PBE run on O3-NaScO2 in R-3m finished: calculated band gap = 4.1 eV
PBEsol run on TiSiC2 in P3m1 finished: calculated band gap = 1.0 eV